SevenNet-0 (machine-learned potential) gives TaZrSrBaO6 in P4/nmm, tetragonal a ΔE_f of -3.1 eV per atom.
LDA gives PtIrCoTi in P4_222, tetragonal (remark: doubtful: it includes the strain energy of another functional's geometry) a ΔE_f of -0.3 eV per atom.
r2SCAN gives Pd2MoTi3 in P-3m1, trigonal (remark: doubtful: it includes the strain energy of another functional's geometry) a ΔE_f of -0.4 eV per atom.
MACE-MPA-0 (machine-learned potential) gives NiRu3W2 in Cm, monoclinic a ΔE_f of 0.1 eV per atom.
PET-OMAD-S (machine-learned potential) predicts that Nb2ScLuSi2 in Ima2, orthorhombic has a ΔE_f of -0.7 eV per atom.
PET-OMAD-S (machine-learned potential) predicts that Al4BAs5 in I-4m2 has a ΔE_f of -0.2 eV per atom.
r2SCAN predicts that Bi12HfO20 in I23 has a ΔE_f of -1.5 eV per atom.
HSE06+D3(BJ) predicts that Zr3S5Se in P3m1, trigonal (remark: doubtful: it includes the strain energy of another functional's geometry) has a ΔE_f of -1.6 eV per atom.
WC gives GaPtTiLi in P-43m, cubic a ΔE_f of -0.6 eV per atom.
PET-OMat-S (machine-learned potential) predicts that Cd12Gd3Ca in P-6m2, hexagonal has a ΔE_f of -0.3 eV per atom.
PET-OMat-S (machine-learned potential) predicts that InCu6Ba2 in P-3m1, trigonal has a ΔE_f of 0.0 eV per atom.
LDA predicts that ordered ZrS0.5Se1.25Te0.25 in P3m1, trigonal has a ΔE_f of -1.4 eV per atom.
LDA predicts that InFe2Hf in P4/mmm, tetragonal has a ΔE_f of -0.1 eV per atom.
HSE06 gives MoTaTi4Zr2Ge4 in I4mm, tetragonal a ΔE_f of -0.6 eV per atom.
PBEsol predicts that GaHf4C3 in P6_3/mmc, hexagonal has a ΔE_f of -1.0 eV per atom.
r2SCAN gives Pd3ScIn2 in P4/mmm, tetragonal a ΔE_f of -0.7 eV per atom.